DFT results

AgCoSe4 (space group P2/m) / r²SCAN / average QTAIM charge of Ag: 0.40 e / average QTAIM charge of Co: 0.58 e / average QTAIM charge of Se: -0.24 e
C12H6O4S2 (space group P21/c) / r2SCAN+rVV10 / average QTAIM charge of C: 0.27 e / average QTAIM charge of H: 0.13 e / average QTAIM charge of O: -1.18 e / average QTAIM charge of S: 0.30 e
TaWMn4 (space group F-43m) / r²SCAN / average QTAIM charge of Ta: 0.94 e / average QTAIM charge of W: -0.14 e / average QTAIM charge of Mn: -0.20 e
La4RhAu (space group P4/mcc) / r²SCAN / average QTAIM charge of La: 0.83 e / average QTAIM charge of Rh: -1.72 e / average QTAIM charge of Au: -1.59 e
RbBaPO4 (space group Pnma) / r²SCAN / average QTAIM charge of Rb: 0.86 e / average QTAIM charge of Ba: 1.67 e / average QTAIM charge of P: 3.84 e / average QTAIM charge of O: -1.59 e
Ca2HfZrAs4 (space group P2/m) / r²SCAN / average QTAIM charge of Ca: 1.41 e / average QTAIM charge of Hf: 1.89 e / average QTAIM charge of Zr: 1.84 e / average QTAIM charge of As: -1.64 e
NaCrGe2O6 pyroxene / r2SCAN+U / average QTAIM charge of Na: 0.89 e / average QTAIM charge of Cr: 1.93 e / average QTAIM charge of Ge: 2.50 e / average QTAIM charge of O: -1.30 e
Sm3GaC (space group Pm-3m) / r²SCAN / average QTAIM charge of Sm: 1.39 e / average QTAIM charge of Ga: -2.07 e / average QTAIM charge of C: -2.09 e
CsNaGe2Br6 (space group C2/c) / r2SCAN+rVV10 / average QTAIM charge of Cs: 0.86 e / average QTAIM charge of Na: 0.89 e / average QTAIM charge of Ge: 0.91 e / average QTAIM charge of Br: -0.60 e
NaSrMg2F7 (space group Imma) / r²SCAN / average QTAIM charge of Na: 0.91 e / average QTAIM charge of Sr: 1.72 e / average QTAIM charge of Mg: 1.79 e / average QTAIM charge of F: -0.89 e
Rb2TiTeSe2 (space group C2/m) / r2SCAN+rVV10 / average QTAIM charge of Rb: 0.81 e / average QTAIM charge of Ti: 1.62 e / average QTAIM charge of Te: -1.04 e / average QTAIM charge of Se: -1.10 e
C11H10BrF3N2O3S (space group P-1) / r2SCAN+rVV10 / average QTAIM charge of F: -0.68 e
YTa2N4 (space group Cmcm) / r²SCAN / average QTAIM charge of Y: 2.03 e / average QTAIM charge of Ta: 2.47 e / average QTAIM charge of N: -1.74 e
CsPbCrCl6 (space group P312) / r2SCAN+U+rVV10 / average QTAIM charge of Cs: 0.90 e / average QTAIM charge of Pb: 1.34 e / average QTAIM charge of Cr: 1.68 e / average QTAIM charge of Cl: -0.65 e
Rb5Ni2O4 (space group P-1) / r²SCAN / average QTAIM charge of Rb: 0.79 e / average QTAIM charge of Ni: 0.59 e / average QTAIM charge of O: -1.29 e
CsAg2ClF2 (space group P21/m) / r2SCAN+rVV10 / average QTAIM charge of Cs: 0.90 e / average QTAIM charge of Ag: 0.58 e / average QTAIM charge of Cl: -0.52 e / average QTAIM charge of F: -0.77 e
Cs5PS4Cl2 (space group Amm2) / r2SCAN+rVV10 / average QTAIM charge of Cs: 0.83 e / average QTAIM charge of P: 1.59 e / average QTAIM charge of S: -1.01 e / average QTAIM charge of Cl: -0.85 e
TaPdGa (space group I4mm) / r²SCAN / average QTAIM charge of Ta: 0.79 e / average QTAIM charge of Pd: -0.80 e / average QTAIM charge of Ga: 0.00 e
Pu5Os3 (space group I4/mcm) / r²SCAN / average QTAIM charge of Pu: 0.94 e / average QTAIM charge of Os: -1.56 e
Ti4Ni5Cu (space group P4/mmm) / r²SCAN / average QTAIM charge of Ti: 1.36 e / average QTAIM charge of Ni: -1.06 e / average QTAIM charge of Cu: -0.15 e
C12H10Cl2N2O2 (space group P-1) / r2SCAN+rVV10 / average QTAIM charge of C: 0.31 e / average QTAIM charge of H: 0.08 e / average QTAIM charge of O: -1.20 e / average QTAIM charge of N: -0.82 e / average QTAIM charge of Cl: -0.23 e
Ag2MgAsSe4 (space group I-4) / r2SCAN+rVV10 / average QTAIM charge of Ag: 0.33 e / average QTAIM charge of Mg: 1.64 e / average QTAIM charge of As: 0.64 e / average QTAIM charge of Se: -0.74 e
MgHf3Zr2N6 (space group C2/m) / r²SCAN / average QTAIM charge of Mg: 1.73 e / average QTAIM charge of Hf: 2.18 e / average QTAIM charge of Zr: 1.91 e / average QTAIM charge of N: -2.01 e
Hf2AlC (space group R-3m) / r²SCAN / average QTAIM charge of Hf: 1.59 e / average QTAIM charge of Al: -0.94 e / average QTAIM charge of C: -2.23 e